Simulation summary

formula  symmetry  functional  result
C18H20Cl6N2O2Pt  P-1  r2SCAN+rVV10  stiffness matrix element C11 20.4 GPa; stiffness matrix element C12 9.1 GPa; stiffness matrix element C13 8.8 GPa; stiffness matrix element C22 17.8 GPa; stiffness matrix element C23 11.5 GPa; stiffness matrix element C33 38.5 GPa
Ca2PdPt3Si4  P-4m2, #115  DFT (r2SCAN)  n(Pd 4d) per atom summed over filled states 9.3; palladium 4d band centre (filled states only, Fermi level at zero) -3.99 eV; n(Pt 5d) per atom summed over filled states 9.0; platinum 5d band centre (filled states only, Fermi level at zero) -4.45 eV; n(Si 3p) per atom summed over filled states 3.0; silicon 3p band centre (filled states only, Fermi level at zero) -3.93 eV
Pd5Sc2Zn  Pbam, #55  DFT (r2SCAN)  calculated band gap 0.0 eV
Tl3CeBi3S8  R-3m  hybrid DFT (HSE06)  calculated band gap 1.1 eV
Rb2Zn2SnTe4  C2/m  r2SCAN+rVV10  electron effective mass m* 0.35 m_e
Te2Y5Zn2  Cmcm, #63  r2SCAN+rVV10  average QTAIM atomic volume of Y 19.8 Å^3; average QTAIM atomic volume of Zn 27.8 Å^3; average QTAIM atomic volume of Te 39.0 Å^3
CrCs2F6Ga  Fm-3m, #225  r2SCAN+U shifted to the HSE06 gap  n(0) 1.68; electronic contribution to the dielectric constant 2.82; real refractive index (589 nm) 1.71; Abbe value 31; direct-transition absorption onset at α = 1 × 10⁴ cm⁻¹ 5.09 eV; calculated E_onset − E_g 0.02 eV
GaI6In2Pu  R3, #146  hybrid DFT (HSE06)  calculated minimum direct band gap 2.03 eV